Computed values

Task: estimate the GGA-PBEsol result for ordered NiGe₀.₂₅Si₀.₇₅ [#146] (biaxial ε∥ = -0.5%, (0001) plane).
Answer: density of states within about 0.2 eV of the Fermi level 0.338 states/eV per atom, energy relative to the unstrained cell 0.489 meV/atom and mean in-plane stress, positive in tension -1.343 GPa